First-principles data

1. C-type Y2O3, N_O–Ca_Y, charge +1, spin 1/2, on the Y site with 6 O at a mean 2.28 Å, about C1 symmetry, nucleus: O with 1 N at 1.39 Å, 1 Ca at 2.32 Å and 2 Y at 2.44 to 2.52 Å, 1.39 Å from the atom with the most spin: HSE06 ¹⁷O hyperfine coupling (Axx + Ayy + Azz)/3 -21.3 MHz, electron–nuclear dipolar coupling constant T for ¹⁷O (A∥ = A_iso + 2T) -36.9 MHz, electric quadrupole interaction constant eQV_zz/h of O-17 -11.4 MHz, asymmetry of the EFG tensor 0.63, net spin within the atom's Voronoi cell 0.206 electrons, site-projected net spin of s character (PAW sphere) 0.004 electrons